According to r²SCAN, the titanium monosilicide–silicon (001) interface, with segregated H has an interface energy of 1.52 J/m².
At the HSE06 + SOC level, the junction between Al<sub>0.0625</sub>Ga<sub>0.9375</sub>P<sub>0.1875</sub>Sb<sub>0.8125</sub> and Hg<sub>0.0625</sub>Cd<sub>0.5625</sub>Mg<sub>0.375</sub>Se, strained to AlP<sub>0.125</sub>Sb<sub>0.875</sub> (110) shows a hole barrier from the first layer into the second of 1.645 eV, a calculated first layer's gap of 0.520 eV and a calculated second layer's gap of 1.889 eV.